Computed values

amorphous Ga-Zn oxide (Ga:Zn = 5:1), O atom (neighbours Ga at 1.82 Å (which has 4 O), Ga at 1.95 Å (4 O), Zn at 1.99 Å (4 O)), defect-free, quenched sample 6, 1 eV broadening, energy scale calibrated to ZnO's measured peak; LAK with a full core hole on r²SCAN geometries (remark: not checked against measurements; a learned potential made the glass); cross section at the 1st of 4 maxima in the O K-edge NEXAFS spectrum: 1.00 Mb; O K-edge absorption cross section at the 2nd of 4 peaks: 0.76 Mb; σ_abs at the 3rd of 4 O K-edge peaks: 0.63 Mb; oxygen K-edge X-ray absorption cross section at peak 4 of 4: 0.49 Mb
gaseous PMe2(tBu), name: (tert-butyl)dimethylphosphine; ωB97M-V without VV10//ωB97X-D3(BJ); dipole moment: 1.19 D
O adsorbed at 3.1 per nm² on Ge(100)-(2×1) with one H terminating each dimer atom, simulation cell with a 1.28 nm² cross-section parallel to the surface; r²SCAN+rVV10 (remark: a rebuilt layer, which a real surface needn't reach; this method missed its lab check on level shifts); ΔV_vac relative to the unmodified surface, referenced to the bulk-like potential in the slab interior: 0.21 eV
unmodified AlN (10-10) surface, ordered monolayer of the phosphonic acid C6H2F5O3P (R-PO(OH)2 → RPO3H* + H*, R = pentafluorophenyl, H* on a surface anion); r²SCAN+rVV10 on rev-vdW-DF2 geometries (remark: not checked against measurements; a small difference, which magnifies errors; at one density or more, protons moved, so the layer isn't quite the equation's product; at one density or more, the molecules pull a cation off the surface, and may etch it); reaction energy per additional molecule as coverage goes from 3.24 to 4.32 nm⁻² (negative if favourable): -3.1 eV
RuCl4(ads) → RuCl3(ads) + Cl(ads) over I-precovered (4.1 per nm²) Ru/Si-terminated RuSi(110) of the CsCl type, 0.97 nm² of surface per periodic cell; r²SCAN+rVV10//rev-vdW-DF2 (remark: the same calculation in rev-vdW-DF2 missed its lab check on clean surfaces' barriers; the saddle has no imaginary mode on a rigid slab; the layer rearranges into a higher form than its reference, and a lower one may exist; may be bound too weakly, as this method favours another spin); Ea,app (from the gas-phase reactant): -2.37 eV; ΔΔE_TS (covered − clean, each vs. gas phase): 1.88 eV
theta-aluminum oxide, Hf-vacancy pair (Hf_Al–V_O), charge 0, spin 1/2, on the Al site with 6 O at a mean 1.93 Å and the O site with 3 Al at a mean 1.79 Å, about Cs symmetry, nucleus: O with 3 Al at 1.78 to 1.87 Å, 3.95 Å from the atom with the most spin, mean of 2 alike; r²SCAN on HSE06 geometries; ¹⁷O nuclear quadrupole coupling e²Qq/h: 2.69 MHz; ∫(ρ↑ − ρ↓) dV over the atom's Voronoi cell: 0.000 electrons
a single Ti adatom on Cu(110) under 3% of biaxial compression; RPBE (remark: not checked against measurements; the adatom is metastable, as it's lower once it enters or rearranges the surface); activation energy for adatom hopping along the easiest direction: 0.125 eV; adatom migration barrier for hopping in the second most favourable direction: 1.440 eV; Ea for exchange with a surface atom: 0.086 eV
the gas-phase ligand exchange Ir(hfac)(CO)2 + SiH3N(CH3)2 → Ir(N(CH3)2)(CO)2 + SiH3OC(CF3)(CHC(CF3)(O)), hfac: hexafluoroacetylacetonate; ωB97X-D3(BJ); entropy of the singlet transition state relative to the separated reactants at 298 K and 1 bar: -226.6 J/(mol K); ZPE(TS) − ΣZPE(isolated reactants) for the singlet path: 10.7 kJ/mol
clean monoclinic ZrO2(-111) slab, Cl atom (bonded to B, and to Zr of the surface; one of 2 alike) of intact adsorbed BCl3, surface coverage 0.75 nm⁻²; r²SCAN ΔSCF on r²SCAN+rVV10 geometries (remark: not checked against measurements); Cl 2p3/2 binding energy shift relative to Cl bonded to B in gas-phase BCl3: -2.89 eV; ΔBE_initial(Cl 2p3/2) vs. Cl bonded to B in BCl3(g): -1.11 eV; screening contribution to the Cl 2p3/2 binding energy shift with respect to Cl bound to B in gaseous BCl3: -1.78 eV
a free-standing (101) film of 16 cation layers cut from polar orthorhombic (Pca21) Hf0.5Zr0.5O2, polar axis c, Hf and Zr in alternate planes, bare; LDA on r²SCAN+rVV10 geometries (remark: not checked against measurements; it may have no barrier to the lower form; only metastable); vacuum level of the positively polarized surface relative to the negatively polarized surface: -3.67 eV
5-atom Mg cluster on the bare InP(110) surface, adsorption only, no surface reaction; r²SCAN+rVV10 (remark: this method missed its lab check; a larger cell may hold a lower, longer shape; the flat form isn't level); flat-lying to heaped or upright conversion energy: 0.86 eV
AlSb (F-43m), Au on Al's site at the Al core of the 90° Shockley partial, Burgers vector 1/6⟨112⟩, line along ⟨110⟩, glide plane (111), core structure: glide set, with the double-period reconstruction, one defect per 17.5 Å of line; HSE06 on r²SCAN geometries (remark: not checked against measurements); most stable charge state at the dislocation core with the Fermi level at mid-gap: 0.00 e; thermodynamically stable defect charge state in bulk, midgap Fermi level: -2 e; core-site defect level (+2/0) above bulk Ev: 0.48 eV; (+1/0) transition level above the bulk valence band maximum for the defect in bulk material: 0.07 eV; (0/-1) transition level above the bulk valence band maximum for the defect in bulk material: 0.40 eV; (-1/-2) transition level above the bulk valence band maximum for the defect in bulk material: 0.74 eV
an O vacancy with added H near the interface of HfO2 on Ge(001), 0.4 Å into the amorphous HfO2 from interface 1, the upper (001) face of Ge against HfO2; HISS (remark: one site in one model; includes a wider rearrangement of the stack; the passivant doesn't stay bonded at the defect; not checked against measurements); E_bind of H (isolated-atom reference, positive = stable against loss of the atom), same charge -1 with and without the atom: 3.15 eV
the reaction Ru(cymene)(tmm)* + O* → Ru(tmm)* + cyclo[C(CH(CH3)2)CH(O)CHC(CH3)CHCH]* on Ru(0001) precovered with 7.5 O per nm², 1.59 nm² cell, cymene: p-cymene, tmm: trimethylenemethane; rev-vdW-DF2 (remark: this method missed its lab check on clean surfaces' barriers; the clean surface's value is doubtful; only an estimate, as no saddle converged; the clean surface's cell may differ in width; it binds differently on the clean surface); ΔΔE_TS (covered − clean, each vs. gas phase): 1.06 eV
tetragonal titanium aluminide (TiAl) (#123), L1_0 structure, deformed only along the normal to (110), lattice in the plane held; DFT (r2SCAN) (remark: not checked against measurements; approximate; only a few wavevectors were tested); true stress at the onset of the first instability (soft phonon mode): 13.7 GPa; tensile ε_eng at instability onset: 9.0 %
monoclinic HfO2 (P21/c), S on O's site next to Y on Hf's site, charge 0, spin 1/2, on the O site with 3 Hf at a mean 2.08 Å, about C1 symmetry, nucleus: S with 2 O at 2.35 to 2.56 Å, 3 Hf at 2.44 to 2.76 Å and 1 Y at 2.90 Å, part of the defect and with the most spin; hybrid DFT (HSE06) (remark: this charge is never the stable one); ³³S NQCC: -31.5 MHz; asymmetry of the EFG tensor: 0.13; ∫(ρ↑ − ρ↓) dV over the atom's Voronoi cell: 0.560 electrons; net s-electron spin within the atom's projector augmented-wave sphere: 0.014 electrons; p-orbital spin population in the atom's PAW sphere: 0.368 electrons; Nd↑ − Nd↓ in the atom's PAW sphere: 0.005 electrons
clean β-Si3N4(10-10) surface, Br atom (bonded to H, and to Si of the surface) of intact adsorbed HBr, surface coverage 0.76 nm⁻²; r²SCAN on r²SCAN+rVV10 geometries (remark: at best metastable, as a reacted form is lower; less sure, as electrons probably drifted into a level that the hole pulls down); final-state Bader charge of Br, including the core-hole charge: 0.34 e; increase in the adsorbate's Bader electron population with the core hole (an overestimate of the charge transfer): 0.31
gas-phase dissociative electron attachment e⁻ + Ti(OMe)4(SMe2) → Ti(OMe)4⁻ + Me2S; r²SCAN-D4//ωB97X-D3(BJ) (remark: not checked against measurements); thermochemical reaction threshold ΔE(0 K): 0.29 eV
reaction Ti(CH3)2Cp2* → Ti(cyclo[CCHCHCHCH])(CH3)2(Cp)* + H* on Si-terminated TiSi(210) (axes b < c < a); harmonic transition-state theory on RPBE//rev-vdW-DF2 (remark: an adsorbate's ring lies on the surface, and has nearly left its metal); log10 of the site-normalized backward rate constant in s⁻¹ at unit coverages, 300 °C: 4.9
reaction Rh(MeCp)* + O* → Rh(cyclo[C(CH2)CHCHCHCH])* + OH* on Rh(100); r²SCAN+rVV10//rev-vdW-DF2 (remark: the same calculation in rev-vdW-DF2 missed its lab check; a ligand is bound by another atom than usual; an adsorbate's ring lies on the surface, and has nearly left its metal; the barrier may be far too high, as the path may not begin at the reactant's lowest pose); activation barrier with respect to the separately adsorbed reactants: 1.27 eV
near-interfacial V_O defect with one S atom added, a-HfO2 on a-In2O3, 1.0 Å deep in a-HfO2, measured from interface 1; TASK (remark: one site in one model; shallow levels aren't counted; includes a wider rearrangement of the stack; a more oxidized form may be more stable; a charge that is stable in HSE06 wasn't tried in r2SCAN; its depth differs with its charge); stable defect charge at EF − EV = 0, with EV that of a-In2O3: 6 e
low-density a-InGaZnO4 (ρ = 4.75 g/cm³), O atom (bonded to 2 In and 2 Ga; to 2 In and 1 Ga without the defect; 3.20 Å from the defect) at two interstitial H from a split H2 (charge 0; as one H on metal and a hydroxyl; the metals nearest to either H are In at 1.7 Å, Zn at 2.4 Å, Zn at 2.4 Å, In at 2.8 Å and Zn at 3.4 Å); HSE06 on r²SCAN geometries (remark: such values missed their lab check; a learned potential made the glass; the structure isn't a minimum in HSE06); ¹⁷O NMR quadrupolar coupling parameter C_Q: 3.03 MHz
pre-reaction complex of the gas-phase protolysis AlF3 + CH3SH → Al(CH3S)F2 + HF, singlet spin state; PBE0-D3(BJ)//ωB97X-D3(BJ) (remark: not checked against measurements); enthalpy relative to the separated reactants at 298 K: -109.4 kJ/mol
gas-phase reaction between Al(CH3)3 and atomic O yielding Al(CH2)(CH3)2 and OH by abstraction; transition-state theory with Eckart tunneling on ωB97M-V//ωB97X-D3(BJ) (remark: in ωB97M-V at 300 °C it's limited by collisions, so only an upper bound; overstated, as the saddle lies below the reactants; the pair may be trapped as a complex); log10 per-collision reaction probability (HPL, 100 °C): 0.0; log10 per-collision reaction probability (HPL, 200 °C): 0.0; log10 per-collision reaction probability (HPL, 300 °C): 0.0; log10 per-collision reaction probability (HPL, 400 °C): 0.0